Computed values

Compound, Symmetry, System, Method, "Distance from the Ni atom to its nearest neighbour, As (charge 0) [Å]", Displacement of the Ni atom from the lattice site (charge 0) [Å], "Distance from the Ni atom to its nearest neighbour, As (charge -1) [Å]", Displacement of the Ni atom from the lattice site (charge -1) [Å]
luzonite AlGa₃As₄, "P4̄3m, #215", "Ni(Ga), ordered alloy", DD-RSH-CAM, 2.46, 0.08, 2.44, 0.12